| Formula | Case | Theory | Remark | Ni–O bond length of the newly formed bond in the product [angstrom] |
|---|---|---|---|---|
| amorphous SiO2 with 4.1 OH per nm² | reaction O-H* + Ni(dmap)2 → O-Ni(dmap)* + Hdmap (Ni(dmap)2 = bis(1-dimethylamino-2-propoxo)nickel), 1.45 nm² cell | r²SCAN+rVV10 | one patch of a glass that a learned potential made; the slab has a lower form | 1.79 |